formula  symmetry  case  method  remark  result
strontium titanium trioxide (SrTiO₃)  R3m, rhombohedral  -  WC  doubtful  hole effective mass (harmonic mean over directions) 1.200 mₑ
indium(II) sulfide (InS)  -  2D form  HSE06@PBE  -  CBM depth below vacuum 4.1 eV